[PBEsol] titanium niobium carbide TiNb₈C₈ in P3̄1m, wavelength: 633, thickness: 10: lowest principal plasma energy = 2.70 eV, ratio of the second-largest to the largest principal plasma energy = 0.82, 633 nm reflectivity = 60 %, −ε1/ε2 at 633 nm = 0.26, lightness L* = 78, CIELAB a* = 2